First-principles data

- RaPdCl5 (space group Immm): r²SCAN+rVV10 formation energy -1.67 eV/atom
- hexagonal Mg$_{15}$Co (space group P$\bar{6}$m2): r²SCAN formation energy 0.06 eV/atom